Calculated properties

CuRu2 [No. 123]
functional: DFT (PBEsol)
electronic density of states near the Fermi level (within about 0.2 eV): 1.512 states/eV per atom
average band velocity magnitude at EF: 3.769 10⁵ m/s

CGe7 [No. 156], -0.8% biaxial strain in the (0001) plane
functional: r2SCAN meta-GGA
unit-cell parameter a: 3.795 Å
unit cell dimension c: 12.71 Å
calculated density: 5.448 g cm⁻³
mean distance to the closest neighbouring atom: 2.273 Å
minimum first-shell distance around C: 2.013 Å
longest center-to-vertex distance in the C coordination polyhedron: 2.265 Å

Cu6Pt [No. 166], -2% biaxial strain in the (0001) plane
functional: DFT (PBEsol)
cell volume per atom: 11.8 Å^3/atom

Bi6Cd8CsNa [No. 47]
functional: DFT (PBEsol)
electronic density of states near the Fermi level (within about 0.4 eV): 0.292 states/eV per atom

CoFe2 [No. 69], +1.5% biaxial strain in the (010) plane
functional: PET-OMat-S (machine-learned potential)
ΔE vs. the undeformed cell: 5.114 meV/atom
average in-plane stress (tensile positive): 4.612 GPa

CO2 [No. 180], at 6 GPa
functional: HSE06 hybrid DFT
calculated E_gap: 8.76 eV

MoW [No. 47], -1.5% biaxial strain in the (100) plane
functional: DFT (PBEsol)
unit-cell parameter a: 3.177 Å
cell parameter along the b axis: 4.380 Å
unit cell dimension c: 8.764 Å
calculated density: 15.24 g cm⁻³
mean distance to the closest neighbouring atom: 2.705 Å
minimum first-shell distance around W: 2.704 Å

Co2Li3O6Ru [No. 12]
functional: r2SCAN meta-GGA
calculated k-mesh bandgap (can be wider than the actual bandgap, values under 0.1 eV given as 0): 0.00 eV